DFT results

(11-20) trigonal TiSiC2 surface (space group P3m1), 8.1-Å-thick slab; WC; electron affinity: 3.1 eV
(100) orthorhombic MnFe3Co2 surface (space group Cmmm), 7.9-Å-thick slab; PBEsol; work function: 4.9 eV